Calculated properties

YFeAl (Imma) was studied in DFT-r2SCAN (remark: the magnetic order is undecided), where its net magnetic moment μ equals 0.0 μB per atom. Experimentally, YFeAl (MgZn2 type, P63/mmc) has a saturation moment per atom of 0.033 μB. Within diffusion Monte Carlo on cohesion (with LDA's fixed nodes), monoclinic As₂TeSe₂ (P2₁/c) is found to have an atomisation energy per atom calculated with diffusion QMC of 2.69 eV atom⁻¹. Within DFT-r2SCAN, cubic AlTaNi₂ (Fm3̄m) is found to have an enthalpy of formation of -0.5 eV atom⁻¹. Within DFT-HSE06, monoclinic InBiTe (P2₁/m) is found to have a calculated electronic band gap of 0.7 eV.